{"formula": "ZnTe (F-43m) with Ga replacing 1.56% of the Zn atoms (2.8×10²⁰ cm⁻³)", "case": "ordered doping with neutral centers, lattice parameters constrained to undoped r2SCAN+rVV10 values, excluding spin-orbit coupling", "xc": "LAK on r2SCAN geometries", "remark": "not checked against measurements", "total magnetic moment per dopant [μ_B]": 1, "Ga magnetic moment [μ_B]": 0.27, "spin moment on the atoms adjacent to Ga [μ_B]": 0.39}
{"formula": "Mg-substituted SiGe (F-43m, Si-site dopant fraction 6.25%, dopant concentration 1.5×10²¹ cm⁻³)", "case": "atomically ordered alloy, neutral dopants on a regular lattice, r2SCAN cell of the dopant-free crystal, SOC off", "xc": "HSE06 on r2SCAN geometries", "remark": "not checked against measurements; unreliable, as the coarse k-mesh may polarize the carriers falsely; its carriers are neither clearly free nor bound", "total magnetic moment per dopant [μ_B]": 2, "Mg magnetic moment [μ_B]": 0.06, "spin moment on the atoms adjacent to Mg [μ_B]": 0.57}